Relaxed structures from a DFT study of the gas-phase oxidative addition Ru(C6H6) + SiHCl3 → RuH(SiCl3)(C6H6)

They can include metastable forms and fragments. Learned potentials proposed many of the starting structures.

A free molecule (6 C, 3 Cl, 7 H, 1 Ru and 1 Si atoms, singlet), relaxed in ωB97X-D3(BJ):
18
pbc="F F F"
Ru -0.453 -0.358 0.131
C -0.367 1.515 -0.879
H -1.129 2.294 -0.835
C 0.654 1.466 0.116
H 0.669 2.215 0.909
C 1.648 0.441 0.079
H 2.414 0.383 0.853
C 1.536 -0.57 -0.892
H 2.209 -1.429 -0.856
C 0.528 -0.513 -1.915
H 0.458 -1.316 -2.65
C -0.397 0.541 -1.93
H -1.188 0.569 -2.681
Cl 0.204 -0.744 3.842
Si -1.064 -0.747 2.219
Cl -0.761 -2.629 1.17
Cl -2.914 -0.803 3.084
H -2.048 -0.316 0.235

The reactants' complex (6 C, 3 Cl, 7 H, 1 Ru and 1 Si atoms, triplet), relaxed in ωB97X-D3(BJ):
18
pbc="F F F"
Ru 0.095 1.118 2.392
C 0.776 1.209 0.274
H 1.427 1.928 -0.228
C -0.635 1.428 0.313
H -1.061 2.315 -0.16
C -1.487 0.482 0.958
H -2.566 0.648 0.984
C -0.928 -0.682 1.568
H -1.58 -1.406 2.061
C 0.482 -0.901 1.531
H 0.909 -1.793 1.994
C 1.334 0.046 0.886
H 2.412 -0.125 0.849
Cl -0.501 -2.318 -3.843
Si 0.119 -0.868 -2.56
H -0.433 -1.128 -1.232
Cl 2.149 -0.881 -2.516
Cl -0.512 0.926 -3.27

The reactants' complex (6 C, 3 Cl, 7 H, 1 Ru and 1 Si atoms, triplet), relaxed in ωB97X-V:
18
pbc="F F F"
Ru 0.081 1.096 2.392
C 0.783 1.236 0.309
H 1.438 1.967 -0.175
C -0.63 1.451 0.339
H -1.056 2.346 -0.126
C -1.485 0.494 0.965
H -2.567 0.657 0.985
C -0.928 -0.678 1.565
H -1.583 -1.411 2.044
C 0.485 -0.893 1.536
H 0.911 -1.791 1.994
C 1.341 0.065 0.91
H 2.422 -0.101 0.885
Cl -0.516 -2.352 -3.887
Si 0.114 -0.903 -2.604
H -0.427 -1.168 -1.268
Cl 2.147 -0.911 -2.566
Cl -0.53 0.896 -3.297
